Simulation summary

Formula	Symmetry	Theory	Result
KTl3Ce2Se6	C2/m	r2SCAN+rVV10	number of electrons in occupied 3p states per K atom 6.0; occupied K 3p band centre relative to the VBM -13.24 eV; number of electrons in occupied 6s states per Tl atom 1.9; occupied Tl 6s band centre relative to the VBM -4.51 eV; number of electrons in occupied 6p states per Tl atom 1.0; number of electrons in occupied 5d states per Ce atom 2.1
PbSnH₂Cl₈	C2/m	r2SCAN+rVV10	average electron effective mass 4.00 mₑ
NaSr4F10	C2/m	HSE06	maximum absolute site-projected moment within F spheres 0.48 μ_B
Li2VWO6	P1	r2SCAN+U	density-of-states mass of conduction electrons 4.4 mₑ; CB effective density of states at 300 K 2.4e+20 cm^-3; energy distance to the next-lowest conduction band with the same spin orientation 0.08 eV; hole effective mass mh* 8.2 mₑ; density-of-states mass md* for holes 9.7 mₑ; Nv at 300 K 7.6e+20 cm^-3
TaPtCu	P-6m2	r2SCAN	N(EF) with SOC 0.52 per eV per atom; spin-orbit-corrected cohesive energy E_coh 5.93 eV atom⁻¹
CsNp2O7	Pm	r2SCAN+U	formation enthalpy -2.61 eV atom⁻¹
SrRh₄P₂	P4₂/mnm	r2SCAN	volume-normalized absorption cross section of a small nanosphere in water (400–700 nm) 16 μm²/μm³; volume-normalized absorption cross section of a small nanosphere in water (700–1350 nm) 4.0 μm²/μm³
Hf₂FeSb	P2₁/m	r2SCAN	number of electrons in occupied 5p states per Sb atom 3.7; antimony 5p band centre (filled states only, Fermi level at zero) -3.86 eV